We ran Boltzmann equation in r²SCAN on tetragonal Al2 As1 Cu1 Se2 (I4̄m2, tetragonal) and found that its Wigner coherence term as a fraction of the total lattice thermal conductivity at 300 K (r2SCAN, Boltzmann transport) is 1.05 %, its ratio of maximum to minimum directional lattice thermal conductivity at 300 K from the Boltzmann transport equation with the r2SCAN functional is 2.10, its smallest eigenvalue of the κ_L tensor at 300 K (r2SCAN-BTE) is 4.79 W m-1 K-1, its mean phonon Γ/ω (r2SCAN, 300 K) is 1.4 % and its directionally averaged lattice thermal conductivity κ_L at 300 K from the r2SCAN phonon BTE is 8.29 W m-1 K-1.